Computed values

r²SCAN gives In2AgNi2 (P3m1, no. 156) a volume per atom of 16.9 A^3/atom.
GGA-PBEsol gives ZnCd4S4Se (R3m, no. 160) a volume per atom of 24.3 A^3/atom.